DFT results

| Compound | Symmetry | Method | Formation energy [eV per atom] |
|---|---|---|---|
| Sc4GeTe4 | C2/m | r²SCAN+rVV10 | -1.3 |
| RbK2In3Br6 | C2/m | r²SCAN+rVV10 | -1.3 |
| LaRu4B4 | P4_2/n | r2SCAN meta-GGA | -0.5 |
| Ti6In2O | C2/m | r2SCAN meta-GGA | -0.8 |
| C14 Laves phase TaV2 | - | r2SCAN meta-GGA | -0.1 |
| Hf3Ag | Pm-3n | r2SCAN meta-GGA | 0.1 |
| Y4Al5Si6 | Cmc21 | r2SCAN meta-GGA | -0.5 |
| NbWIr6 | P4/mmm | r2SCAN meta-GGA | -0.5 |
| Ag3Ti3S8 | R-3m | r2SCAN meta-GGA | -1.0 |
| CdPoAt | C2/m | r²SCAN+rVV10 | -0.3 |
| MgPd8Al2 | Immm | r2SCAN meta-GGA | -0.6 |
| C2H6ClNO4S2 | P21/c | r²SCAN+rVV10 | -0.5 |